First-principles data

Cd4Zn6Se3STe6 in Cm by DFT-HSE06 (remark: doubtful: it includes the strain energy of another functional's geometry) => energy of mixing from Cd2Zn3S2Te3 and Cd2Zn3Se2Te3 in the R3m structure 5.168 meV/atom